amorphous InGaZnO4 quenched at 270 K/ps, In atom (bonded to 5 O; 3.70 Å from the defect) at an O vacancy holding two H (charge 0; as two H on metals; the missing O was bonded to 3 Zn; nearest metals Zn at 1.6 Å, Zn at 2.1 Å, Zn at 2.3 Å, Zn at 3.1 Å and In at 3.7 Å) by DFT (r2SCAN) (remark: such values missed their lab check, which had only other elements; a learned potential made the glass) -> C_Q (e²qQ/h) of ¹¹⁵In -153 MHz, quadrupolar asymmetry 0.63